crystal	system	method	remark	result
SiO2 on the polar faces of 4H-SiC (model 4)	C atom (bonded to 1 C at 1.64 Å and 3 Si at 1.90 to 1.94 Å; 1.7 Å from the defect's centre; 1.3 Å into the 4H-SiC from the interface at the Si face (0001) of 4H-SiC) at a regular C-C bond with added F (charge -1; 0.2 Å into the 4H-SiC from the interface at the Si face (0001) of 4H-SiC) in a stack	r2SCAN ΔSCF on HSE06 geometries	atoms' shifts narrowly missed their lab check; one small model of the interface; the passivant doesn't stay bonded at the defect	C 1s core-level shift relative to the mean binding energy inside defect-free 4H-SiC 0.28 eV
low-cristobalite SiO₂ (101) facet terminated by single silanols at 4.9/nm²	C atom (in C4H9O2Sb; bonded to 3 H and C; one of 2 alike) of the adsorbed product of the step O-Sb(OEt)2* + H → O-Sb(OEt)(OCHMe)* + H2 (earlier: Sb(OEt)3 binds at O-H and loses OEt as EtOH), coverage 0.61 per nm²	r2SCAN ΔSCF on r2SCAN+rVV10 geometries	not checked against measurements; the product may have lower forms; less sure, as electrons probably drifted into a level that the hole pulls down	core-level C 1s binding-energy shift (relative to C bonded to 3 H and C in gaseous Sb(OEt)3) -0.24 eV; final-state (screening) part of the C 1s shift (relative to C bonded to 3 H and C in gaseous Sb(OEt)3) -0.55 eV